1. H-passivated Si(001)-(2×1) with +1.5% biaxial in-plane strain, reaction SiCl2(g) + H* → SiHCl2* (insertion in a surface bond) at a surface Si atom, 2.44 nm² surface cell: rev-vdW-DF2//r²SCAN+rVV10 (remark: not checked against measurements) E_a (relative to the adsorbed state) 0.68 eV, apparent activation energy (TS relative to the separated reactants) 0.08 eV, E_a,rev 1.83 eV, ΔE‡_overall, largest rise from any state to a subsequent one 0.68 eV
2. α-cristobalite SiO2(101) with 4.9 single silanols per nm², reaction O-H* + GaMe3 → O-GaMe2* + CH4 (first ligand exchange), 1.63 nm² cell: RPBE//r²SCAN+rVV10 (remark: r2SCAN+rVV10 missed its lab check on barriers) E_a (relative to the adsorbed state) 0.72 eV, apparent activation energy (TS relative to the separated reactants) 0.80 eV, reverse barrier height with respect to the products in their adsorbed state 1.64 eV, max(E_j − E_i) over all states i and later states j of the reaction path, including the desorbed state 0.80 eV
3. β-Si3N4(0001) surface with 6.0 NH2 groups and 6.0 NH groups per nm², etch step (*N)2(*NH)GeF + HF(g) → (*N)2GeF2···*NH2 (HF adding across the Ge-N back bond (to *NH); Ge in place of the reacting Si atom), 1.50 nm² surface cell: HSE06-D3(BJ)//r²SCAN+rVV10 with a CCSD(T) cluster correction (remark: r2SCAN+rVV10 missed its lab check on barriers; a higher saddle may lie on the way) forward barrier from the adsorbed state 1.30 eV, E(TS) − E(separated reactants) 0.59 eV, E_a,rev 0.47 eV
4. amorphous HfO2 with 6.7 OH per nm², reaction Ru(dmbd)(CO)3 → Ru(dmbd)(CO)2* + CO (Ru(dmbd)(CO)3 = tricarbonyl(2,3-dimethylbutadiene)ruthenium), 1.19 nm² cell: optB88-vdW//r²SCAN+rVV10 (remark: r2SCAN+rVV10 missed its lab check on barriers; one patch of a glass that a learned potential made; other bonds change too; the saddle may be that of another motion) activation energy E_a referenced to the adsorbed state 1.73 eV, apparent barrier (transition state vs. separated reactants) 0.54 eV
5. Si0.5Ge0.5(100)-(2×1) surface, each dimer atom capped by one F, etch step (*Si)2(*SiF)GeF + HF(g) → (*Si)2GeF2 + *SiHF (HF breaking the Ge-Si dimer bond), Ge site with initial d(Ge–F) = 1.74 Å and d(Ge–Si) = 2.40, 2.41, 2.46 Å, 1.22 nm² supercell: r²SCAN+rVV10 (remark: this method missed its lab check on barriers; one random arrangement of the alloy) activation energy E_a, referenced to the adsorbed state 1.58 eV, energy of the transition state relative to the isolated reactants 1.11 eV, reverse reaction barrier 1.98 eV
6. otherwise H-covered 4H-SiC(000-1) with bilayer steps, reaction Cl* + H* → HCl(g) (recombinative desorption) at an atom of a step's edge and the lower terrace's nearest (Si-Cl and C-H), 2.62 nm² cell: r²SCAN+rVV10 (remark: this method missed its lab check on barriers; the saddle may be that of another motion) forward reaction barrier, E_a,fwd 4.18 eV, reverse barrier height with respect to the products in their adsorbed state 0.06 eV, max(E_j − E_i) over all states i and later states j of the reaction path, including the desorbed state 4.59 eV
7. bare TiN(100) slab, reaction RuO4 → RuO4* (between the inhibitors) at a full inhibitor layer of acetylacetone (enol) (bound by Hacac → C5H7O2* + ½ H2; 3.4 per nm²), 1.78 nm² supercell: optB88-vdW//r²SCAN+rVV10 (remark: not checked against measurements; its electronic state is in doubt; the adsorbed precursor is ionized, so this holds only at about one per cell; the top may be a constrained point on the way into the layer) activation energy E_a referenced to the adsorbed state 1.02 eV
8. amorphous Al2O3 film surface with an areal OH density of 7.2/nm², reaction O-[C3H9Si]* + Mo(NtBu)2(NMe2)2 → O-Mo(NtBu)2(NMe2)* + [C3H9Si]NMe2 (Mo(NtBu)2(NMe2)2 = bis(tert-butylimido)bis(dimethylamido)molybdenum) at a full inhibitor layer of (dimethylamino)trimethylsilane (bound by SiMe3(NMe2) + H* → SiC3H9* + C2H7N; 2.7 per nm²), less one molecule per cell,, 1.11 nm² supercell: HSE06-D3(BJ)//r²SCAN+rVV10 (remark: not checked against measurements; crowded by its periodic images; one patch of a glass that a learned potential made; the slab has a lower form) activation energy E_a referenced to the adsorbed state 1.77 eV